Simulation summary

According to MS-B86bl, the (100) surface of CaLa2Pt2 (P4/mbm) (4.0 Å film) (remark: doubtful: it includes the strain energy of another functional's geometry) has a surface formation energy of 0.87 J/m².

According to hybrid DFT (HSE06), the (100) face of BaCaGe (Pnma) (8.5 Å film) (remark: doubtful: it includes the strain energy of another functional's geometry) has a surface formation energy of 0.88 J/m².

At the DFT (r2SCAN) level, the (110) surface of Sr3Au2Sn (P4/mmm) (5.4 Å film) shows a surface formation energy of 0.56 J/m².

According to DFT (PBEsol), the (010) face of HfRhAs (Pnma) (7.8 Å film) has a surface formation energy of 2.13 J/m².